Simulation summary

* Na2CdGeSe2S2 (space group C2, No. 5): GGA-PBEsol total (electronic + ionic) dielectric constant 15
* barium orthostannate (Ba2SnO4) (space group Fddd, No. 70): GGA-PBEsol total (electronic + ionic) dielectric constant 11
* pyrite-type silicon dioxide (space group Pa-3, No. 205), pressure: 6 GPa: r²SCAN total (electronic + ionic) dielectric constant 14 [measured: SiO2 (amorphous, silica glass) at ambient pressure: static permittivity = 3.8 (298 K)]
* BaMg2As2O8 (space group R-3), at 6 GPa: r²SCAN+D4 total (electronic + ionic) dielectric constant 8